| compound | space group | method | result |
|---|---|---|---|
| Cs3NaPb4 | Cmcm | r2SCAN | electric field gradient (EFG) V$_{zz}$ at sodium nuclei -1.50 ×10²¹ V/m²; sodium electric field gradient (EFG) asymmetry parameter 0.06; magnitude of C$_Q$(Na) 3.77 MHz; position of the highest-frequency peak in the sodium NQR spectrum 1.89 MHz |
| MgHgSe2 | P-4m2 | r2SCAN+rVV10 | electric field gradient (EFG) V$_{zz}$ at magnesium nuclei 0.42 ×10²¹ V/m²; magnesium electric field gradient (EFG) asymmetry parameter 0.00; magnitude of C$_Q$(Mg) 2.01 MHz; position of the highest-frequency peak in the magnesium NQR spectrum 0.604 MHz; electric field gradient (EFG) V$_{zz}$ at selenium nuclei -12.4 ×10²¹ V/m²; selenium electric field gradient (EFG) asymmetry parameter 0.92 |
| Ti$_5$CuZn$_2$ | I4/mmm | r2SCAN | electric field gradient (EFG) V$_{zz}$ at copper nuclei 0.64 ×10²¹ V/m²; copper electric field gradient (EFG) asymmetry parameter 0.00; magnitude of C$_Q$(Cu) 3.43 MHz; position of the highest-frequency peak in the copper NQR spectrum 1.71 MHz; electric field gradient (EFG) V$_{zz}$ at zinc nuclei -4.52 ×10²¹ V/m²; zinc electric field gradient (EFG) asymmetry parameter 0.00 |
| Hf$_2$Cu$_3$Ga$_4$ | Cmce | r2SCAN | electric field gradient (EFG) V$_{zz}$ at hafnium nuclei 19.2 ×10²¹ V/m²; hafnium electric field gradient (EFG) asymmetry parameter 0.46; magnitude of C$_Q$(Hf) 1566 MHz; position of the highest-frequency peak in the hafnium NQR spectrum 328 MHz |
| Hf$_4$AlC$_2$N | P6$_3$/mmc | r2SCAN | electric field gradient (EFG) V$_{zz}$ at aluminum nuclei -4.81 ×10²¹ V/m²; aluminum electric field gradient (EFG) asymmetry parameter 0.00; magnitude of C$_Q$(Al) 17.0 MHz; position of the highest-frequency peak in the aluminum NQR spectrum 5.11 MHz; electric field gradient (EFG) V$_{zz}$ at carbon nuclei 0.29 ×10²¹ V/m²; carbon electric field gradient (EFG) asymmetry parameter 0.00 |
| Sc6AsTe3Se2 | C2/m | r2SCAN | electric field gradient (EFG) V$_{zz}$ at arsenic nuclei -0.29 ×10²¹ V/m²; arsenic electric field gradient (EFG) asymmetry parameter 0.15; magnitude of C$_Q$(As) 2.21 MHz; position of the highest-frequency peak in the arsenic NQR spectrum 1.11 MHz; electric field gradient (EFG) V$_{zz}$ at selenium nuclei -1.95 ×10²¹ V/m²; selenium electric field gradient (EFG) asymmetry parameter 0.05 |
| La4NS3Cl3 | P63mc | r2SCAN | electric field gradient (EFG) V$_{zz}$ at nitrogen nuclei 1.26 ×10²¹ V/m²; nitrogen electric field gradient (EFG) asymmetry parameter 0.00; magnitude of C$_Q$(N) 0.622 MHz; position of the highest-frequency peak in the nitrogen NQR spectrum 0.467 MHz; electric field gradient (EFG) V$_{zz}$ at sulfur nuclei 1.23 ×10²¹ V/m²; sulfur electric field gradient (EFG) asymmetry parameter 0.74 |
| CaPd$_3$Zn$_2$ | P6/mmm | r2SCAN | electric field gradient (EFG) V$_{zz}$ at calcium nuclei 0.79 ×10²¹ V/m²; calcium electric field gradient (EFG) asymmetry parameter 0.00; magnitude of C$_Q$(Ca) 0.780 MHz; position of the highest-frequency peak in the calcium NQR spectrum 0.167 MHz; electric field gradient (EFG) V$_{zz}$ at palladium nuclei -11.2 ×10²¹ V/m²; palladium electric field gradient (EFG) asymmetry parameter 0.39 |